Computed values

Cu2SnCl6 (R3) / HSE06+D3(BJ) / elastic stiffness constant C13 7.59 GPa / elastic stiffness constant C33 30.74 GPa / elastic stiffness constant C44 5.40 GPa / VRH Poisson's ratio 0.308
ZnSiN2 (I-42d) / GGA-PBEsol / elastic stiffness constant C13 167.8 GPa / elastic stiffness constant C33 303.4 GPa / elastic stiffness constant C44 171.5 GPa / VRH Poisson's ratio 0.261 / longitudinal sound speed in the polycrystalline material 8.673 km s⁻¹ / transverse elastic wave velocity in the polycrystal 4.935 km s⁻¹
VCuAl (I4mm) / GGA-PBEsol / elastic stiffness constant C13 140.2 GPa / elastic stiffness constant C33 187.0 GPa / elastic stiffness constant C44 137.1 GPa / direction-averaged ω_p 3.585 eV / intraband plasma energy for polarisation parallel to the basal plane 3.885 eV / intraband plasma frequency ω_p (E ∥ c) 2.894 eV
Li2MgTiSe4 (I-4) / GGA-PBEsol / elastic stiffness constant C13 29.04 GPa / elastic stiffness constant C33 41.59 GPa / elastic stiffness constant C44 12.33 GPa / VRH Poisson's ratio 0.365 / longitudinal sound speed in the polycrystalline material 3.659 km s⁻¹ / transverse elastic wave velocity in the polycrystal 1.685 km s⁻¹
ordered Cd0.5Zn0.5SiAs2 (I-4) / GGA-PBEsol / elastic stiffness constant C13 55.00 GPa / elastic stiffness constant C33 99.56 GPa / elastic stiffness constant C44 50.15 GPa / VRH Poisson's ratio 0.274 / longitudinal sound speed in the polycrystalline material 4.954 km s⁻¹ / transverse elastic wave velocity in the polycrystal 2.765 km s⁻¹
HfTiNbAu (P4mm) / GGA-PBEsol / elastic stiffness constant C13 125.1 GPa / elastic stiffness constant C33 194.3 GPa / elastic stiffness constant C44 70.65 GPa / direction-averaged ω_p 5.085 eV / intraband plasma energy for polarisation parallel to the basal plane 5.416 eV / intraband plasma frequency ω_p (E ∥ c) 4.348 eV
Cs2MgPbS4 (I-42m) / GGA-PBEsol / elastic stiffness constant C13 7.23 GPa / elastic stiffness constant C33 85.31 GPa / elastic stiffness constant C44 8.94 GPa / VRH Poisson's ratio 0.278 / longitudinal sound speed in the polycrystalline material 2.966 km s⁻¹ / transverse elastic wave velocity in the polycrystal 1.644 km s⁻¹
BaPdCuGa (R3m) / HSE / elastic stiffness constant C13 23.11 GPa / elastic stiffness constant C33 79.11 GPa / elastic stiffness constant C44 9.58 GPa / VRH Poisson's ratio 0.338 / longitudinal sound speed in the polycrystalline material 3.456 km s⁻¹ / transverse elastic wave velocity in the polycrystal 1.710 km s⁻¹
Ga3BP4 (R3m) / GGA-PBEsol / elastic stiffness constant C13 46.90 GPa / elastic stiffness constant C33 219.6 GPa / elastic stiffness constant C44 54.68 GPa / VRH Poisson's ratio 0.241 / Vickers hardness predicted by an empirical model 9.055 GPa / longitudinal sound speed in the polycrystalline material 6.641 km s⁻¹
MgAl2Te4 (R-3m) / BEEF-vdW / elastic stiffness constant C13 4.25 GPa / elastic stiffness constant C33 17.64 GPa / elastic stiffness constant C44 0.91 GPa / VRH Poisson's ratio 0.337
Hf2InS (R3m) / GGA-PBEsol / elastic stiffness constant C13 108.4 GPa / elastic stiffness constant C33 176.7 GPa / elastic stiffness constant C44 84.19 GPa / direction-averaged ω_p 3.816 eV / intraband plasma energy for polarisation parallel to the basal plane 4.363 eV / intraband plasma frequency ω_p (E ∥ c) 2.369 eV
NbW3 (P4/mmm) / HSE / elastic stiffness constant C13 183.6 GPa / elastic stiffness constant C33 497.0 GPa / elastic stiffness constant C44 114.0 GPa / VRH Poisson's ratio 0.306 / longitudinal sound speed in the polycrystalline material 5.300 km s⁻¹ / transverse elastic wave velocity in the polycrystal 2.804 km s⁻¹
Ca2MoInN (P4/mmm) / GGA-PBEsol / elastic stiffness constant C13 64.80 GPa / elastic stiffness constant C33 271.5 GPa / elastic stiffness constant C44 66.14 GPa / largest atomic spin magnetic moment 0.580 Bohr magnetons / VRH Poisson's ratio 0.241 / longitudinal sound speed in the polycrystalline material 5.310 km s⁻¹
Pt2CdGa (P4/mmm) / GGA-PBEsol / elastic stiffness constant C13 161.8 GPa / elastic stiffness constant C33 223.7 GPa / elastic stiffness constant C44 52.94 GPa / direction-averaged ω_p 6.591 eV / intraband plasma energy for polarisation parallel to the basal plane 6.090 eV / intraband plasma frequency ω_p (E ∥ c) 7.494 eV
BaAg2Br8 (I422) / r²SCAN (remark: doubtful: it relaxed to a cell whose proportions differ from the given one's by over 8%) / elastic stiffness constant C13 11.46 GPa / elastic stiffness constant C33 22.27 GPa / elastic stiffness constant C44 1.15 GPa / VRH Poisson's ratio 0.398
Sc2MnCo2Sn (P-3m1) / GGA-PBEsol / elastic stiffness constant C13 60.13 GPa / elastic stiffness constant C33 210.3 GPa / elastic stiffness constant C44 53.69 GPa / largest atomic spin magnetic moment 2.946 Bohr magnetons / VRH Poisson's ratio 0.279 / longitudinal sound speed in the polycrystalline material 5.100 km s⁻¹